Computed values

We ran r2SCAN with HSE06 band edges on a Sr₃Si gate electrode on a-Al₂O₃ (remark: a learned potential made the glass; doubtful) and found that its hole barrier is 5.028 eV.
When NdPt₂(111) [Fd3̄m] on ZnSb₂O₆(101) [P4₂/mnm] is calculated with r2SCAN+rVV10 with HSE06 band edges (remark: this method failed a lab check: a barrier's change between two metals on one substrate; 4f levels left out), the electron barrier is -0.35 eV and the hole barrier is 3.16 eV.
When monolayer WS2 on Pt(111) is calculated with r2SCAN+rVV10 with HSE06 band edges (remark: this method failed a lab check: a barrier's change between two contacts, against spectra), the electron barrier is 1.063 eV and the hole barrier is 1.003 eV.
When AlInAs₂(112) [P4̄m2] [zincblende (110)] on top of InGaAs₂(100) [P4̄m2] [zincblende (110)], fit 4 is calculated with HSE06 (remark: not checked against measurements), the valence offset (film less substrate) is -0.26 eV and the conduction offset (film less substrate) is 0.57 eV.